Computed values

With r2SCAN meta-GGA, we obtain for monoclinic ordered IrGe0.5Si0.5 (space group P2_1/c, no. 14) (remark: metallic, and in good metals electrons carry most of the heat) a B/G ratio of 2.47, a longitudinal sound velocity of 4.86 km s⁻¹, a transverse acoustic velocity of 2.49 km s⁻¹, an average sound speed v_avg of 2.79 km s⁻¹, a Debye temperature θ_D of 338 K and a lower limit of lattice thermal conductivity of 0.91 W/(m·K). Calculations on BaCu2S3 (space group Immm) with r2SCAN meta-GGA (remark: metallic, and in good metals electrons carry most of the heat) yield a B/G ratio of 3.28, a longitudinal sound velocity of 4.48 km s⁻¹, a transverse acoustic velocity of 2.09 km s⁻¹, an average sound speed v_avg of 2.35 km s⁻¹, a Debye temperature θ_D of 257 K and a lower limit of lattice thermal conductivity of 0.65 W/(m·K). With r2SCAN meta-GGA, we obtain for monoclinic P2SSe3Y6 (space group C2/m, no. 12) (remark: metallic, and in good metals electrons carry most of the heat) a B/G ratio of 1.56, a longitudinal sound velocity of 5.56 km s⁻¹, a transverse acoustic velocity of 3.27 km s⁻¹, an average sound speed v_avg of 3.62 km s⁻¹, a Debye temperature θ_D of 378 K and a lower limit of lattice thermal conductivity of 0.83 W/(m·K). With r2SCAN meta-GGA, we obtain for SrIr2GeSi (space group I4mm) (remark: metallic, and in good metals electrons carry most of the heat) a B/G ratio of 1.32, a longitudinal sound velocity of 4.60 km s⁻¹, a transverse acoustic velocity of 2.82 km s⁻¹, an average sound speed v_avg of 3.11 km s⁻¹, a Debye temperature θ_D of 351 K and a lower limit of lattice thermal conductivity of 0.82 W/(m·K). Calculations on orthorhombic Ca3Ga4Zn4 (space group Immm, no. 71) with r2SCAN meta-GGA (remark: metallic, and in good metals electrons carry most of the heat) yield a B/G ratio of 1.79, a longitudinal sound velocity of 4.36 km s⁻¹, a transverse acoustic velocity of 2.46 km s⁻¹, an average sound speed v_avg of 2.74 km s⁻¹, a Debye temperature θ_D of 298 K and a lower limit of lattice thermal conductivity of 0.69 W/(m·K). With r2SCAN meta-GGA, we obtain for rhombohedral Ga2Ir7Y3 (space group R-3m, no. 166) (remark: metallic, and in good metals electrons carry most of the heat) a B/G ratio of 2.29, a longitudinal sound velocity of 4.84 km s⁻¹, a transverse acoustic velocity of 2.55 km s⁻¹, an average sound speed v_avg of 2.85 km s⁻¹, a Debye temperature θ_D of 327 K and a lower limit of lattice thermal conductivity of 0.82 W/(m·K). Calculations on tetragonal aluminum thiophosphate (space group I-4, no. 82) with r2SCAN meta-GGA yield a B/G ratio of 1.47, a longitudinal sound velocity of 4.75 km s⁻¹, a transverse acoustic velocity of 2.84 km s⁻¹, an average sound speed v_avg of 3.14 km s⁻¹, a Debye temperature θ_D of 330 K and a lower limit of lattice thermal conductivity of 0.72 W/(m·K). Calculations on tetragonal CCoY (space group P4_2/mmc, no. 131) with r2SCAN meta-GGA (remark: metallic, and in good metals electrons carry most of the heat) yield a B/G ratio of 1.99, a longitudinal sound velocity of 6.26 km s⁻¹, a transverse acoustic velocity of 3.43 km s⁻¹, an average sound speed v_avg of 3.83 km s⁻¹, a Debye temperature θ_D of 459 K and a lower limit of lattice thermal conductivity of 1.2 W/(m·K). Calculations on rhombohedral RbSe2Sm (space group R-3m, no. 166) with r2SCAN+rVV10 yield a B/G ratio of 1.62, a longitudinal sound velocity of 3.74 km s⁻¹, a transverse acoustic velocity of 2.18 km s⁻¹, an average sound speed v_avg of 2.42 km s⁻¹, a Debye temperature θ_D of 228 K and a lower limit of lattice thermal conductivity of 0.45 W/(m·K). With r2SCAN meta-GGA, we obtain for tetragonal Mg3NbPt12 (space group P4/mmm, no. 123) (remark: metallic, and in good metals electrons carry most of the heat) a B/G ratio of 2.31, a longitudinal sound velocity of 4.51 km s⁻¹, a transverse acoustic velocity of 2.36 km s⁻¹, an average sound speed v_avg of 2.64 km s⁻¹, a Debye temperature θ_D of 317 K and a lower limit of lattice thermal conductivity of 0.83 W/(m·K). With r2SCAN meta-GGA, we obtain for tetragonal BaCe2S5Zn (space group I4/mcm, no. 140) a B/G ratio of 1.74, a longitudinal sound velocity of 4.70 km s⁻¹, a transverse acoustic velocity of 2.68 km s⁻¹, an average sound speed v_avg of 2.98 km s⁻¹, a Debye temperature θ_D of 308 K and a lower limit of lattice thermal conductivity of 0.68 W/(m·K). Calculations on monoclinic Pt3Rh3V2 (space group Pm, no. 6) with r2SCAN meta-GGA (remark: metallic, and in good metals electrons carry most of the heat) yield a B/G ratio of 2.43, a longitudinal sound velocity of 5.22 km s⁻¹, a transverse acoustic velocity of 2.69 km s⁻¹, an average sound speed v_avg of 3.02 km s⁻¹, a Debye temperature θ_D of 372 K and a lower limit of lattice thermal conductivity of 1.0 W/(m·K).